Simulation summary

* (001)-oriented TiTaB2 surface (space group P2_1/m): DFT-r2SCAN work function 3.5 eV
* (013)-oriented Sr2Pd2Al surface (space group Immm): DFT-r2SCAN work function 3.1 eV
* Ta3C2 (space group P-3m1), (01-17) surface: DFT-r2SCAN work function 4.0 eV
* Co3P (space group Pnma), (100) surface: DFT-r2SCAN work function 4.3 eV